Calculated properties

| formula | system | theory | shortest bond from adsorbate N to surface Cu [Å] |
|---|---|---|---|
| HCN adsorbed on bare Cu(111) | coverage 1.14 per nm², intact | rev-vdW-DF2 | 1.97 |